## Cd4TeSeS2 (No. 8)
HSE results
calculated band gap: 1.06 eV

## ScGaSi2O7 (C2)
mBJ results
calculated band gap: 6.07 eV

## AlB3Sb4 (No. 12)
r²SCAN results
remark: doubtful: it includes the strain energy of another functional's geometry
formation energy: 0.30 eV per atom

## In2PSb (No. 166)
GGA-PBE results
volume: 25.1 Å³ per atom

## coesite (SiO2) (No. 15), biaxially strained by -4.5% in the (001) plane
GGA-PBEsol results
energy relative to the unstrained cell: 30.21 meV/atom
mean in-plane stress, positive in tension: -9.862 GPa

## TaOS (No. 65), under 8 GPa pressure
LDA results
density of states within about 0.2 eV of the Fermi level: 0.495 states/eV per atom

## SnPt2S2Te3Se, 2D form, uniaxially strained by +1.2% along a shortest lattice vector
PET-MAD-S 1.6 (machine-learned potential) results
energy relative to the unstrained cell: 1.172 meV/atom
uniaxial stress, positive in tension: 0.740 N/m

## InGaAl2S6 (No. 6)
GGA-PBEsol results
density: 3.147 g/cm³
mean distance to the nearest neighbour: 2.258 Å
lattice constant a: 5.806 Å
lattice constant b: 3.661 Å
lattice constant c: 10.70 Å
β of the conventional cell: 90.30 °

## CuGaSSe (No. 9), biaxially strained by -2.4% in the (100) plane
r²SCAN results
mean electron effective mass: 0.11 electron masses

## orthorhombic LaScO3 (Pnma)
GGA-PBE results
energy relative to the I4/mcm structure: -57.36 meV/atom

## Be2Cd2SeTe3 (No. 160)
GGA-PBE results
mean electron effective mass: 0.13 electron masses

## TaWC (P3m1)
r²SCAN results
volume: 13.1 Å³ per atom

## Ga2Al2P3As (No. 38), uniaxially strained by +1.2% along [010]
LDA results
energy relative to the unstrained cell: 1.198 meV/atom
uniaxial stress, positive in tension: 1.553 GPa

## Cd3HgZnTe5 (No. 8)
GGA-PBEsol results
mean electron effective mass: 0.04 electron masses

## FeMoPBi (No. 156), under +2.25% shear between [0001] and [1-100]
SCAN results
net magnetic moment: 0.44 μB per atom

## Co2Pt3Ni3 (No. 47)
GGA-PBEsol results
formation energy: -0.06 eV per atom

## In4AlGaS6, sheet, on the lattice of In4AlGaSe6
GGA-PBEsol results
remark: doubtful
electron affinity: 4.83 eV

## NiAl (No. 12)
r²SCAN results
lattice constant a: 11.11 Å
lattice constant b: 2.702 Å
lattice constant c: 5.045 Å
density: 5.838 g/cm³
mean distance to the nearest neighbour: 2.439 Å
β of the conventional cell: 105.1 °
measured: NiAl (Pm-3m): density 5850 kg/m³

## K2TaNbO6 (P4mm), -0.75% uniaxial strain along [100]
HSE06@PBE results
calculated smallest direct gap: 4.308 eV

## KO4Cl (I41/a)
PW91 results
mean electron effective mass: 0.62 electron masses

## B3 AlP
HSE results
calculated smallest direct gap: 4.225 eV
measured: smallest direct gap 3.62 eV (zincblende, 298 K)

## PbMgO2 (No. 129)
AM05 results
calculated band gap: 1.83 eV

## VTaC2 (No. 174)
GGA-PBEsol results
formation energy: -0.03 eV per atom

## Ge4SSeTe2 (No. 6), biaxially strained by -1% in the (001) plane
rev-vdW-DF2 results
hole mass (harmonic mean over directions): 0.411 m_e
energy relative to the unstrained cell: 1.581 meV/atom
mean in-plane stress, positive in tension: -0.934 GPa